Calculated properties

With GGA-PBEsol, we obtain for the (110) facet of CsCl-type neptunium arsenide (Pm$\bar{3}$m) (t$_{film}$ = 12.1 Å) an average DOS within approximately ±0.2 eV of the Fermi level of 2.606 states/eV per atom, a spin polarisation in the vicinity of the Fermi level of 90.62 % and a highest spin magnetic moment among all atomic sites of 3.877 μB.

With r²SCAN+SOC, we obtain for Sn$_2$Si$_5$C (Cm) an average DOS within approximately ±0.2 eV of the Fermi level of 0.029 states/eV per atom.

Calculations on the (11$\bar{2}$0) facet of La$_2$Zr$_3$Zn$_2$ (R3m) (t$_{film}$ = 7.6 Å) with HSE yield an average DOS within approximately ±0.2 eV of the Fermi level of 0.883 states/eV per atom.

With r²SCAN+SOC, we obtain for the (11$\bar{2}$0) facet of HfTaB$_4$ (P6/mmm) (t$_{film}$ = 6.2 Å) an average DOS within approximately ±0.2 eV of the Fermi level of 0.270 states/eV per atom.